Calculations on MnFe2Sn3 (space group Cmmm) with PET-OMat-S (machine-learned potential) yield a formation energy of 0.0 eV per atom.
Calculations on HgGe2SnS4 (space group Cmmm) with PET-OMat-S (machine-learned potential) yield a formation energy of -0.2 eV per atom.
With LDA, we obtain for C18H12N2Te2 (space group C2) (remark: doubtful: it includes the strain energy of another functional's geometry) a formation energy of 0.1 eV per atom.
Calculations on TaRh2 (space group Immm) with LAK (remark: doubtful: it includes the strain energy of another functional's geometry) yield a formation energy of -0.4 eV per atom.
With rev-vdW-DF2, we obtain for TaSeS (space group Pm) a formation energy of -1.0 eV per atom.
With MS1, we obtain for PbSrSTe (space group R3m) a formation energy of -1.2 eV per atom.
Calculations on LiBa2AuAs2 (space group P-6m2) with N12 yield a formation energy of -0.8 eV per atom.
Calculations on V7Mn (space group I4/mmm) with MACE-MPA-0 (machine-learned potential) yield a formation energy of -0.1 eV per atom.
Calculations on Fe5Pd6Ge (space group Immm) with SOGGA11 (remark: doubtful: it includes the strain energy of another functional's geometry) yield a formation energy of -0.2 eV per atom.
With PBEsol, we obtain for AgNaIn2S4 (space group I-42m) a formation energy of -0.6 eV per atom.
With MS-B86bl, we obtain for ZrNi2Sb (space group P6_3/mmc) a formation energy of -0.6 eV per atom.
Calculations on ZrV4Se10 (space group P-3m1) with rVV10 yield a formation energy of -0.7 eV per atom.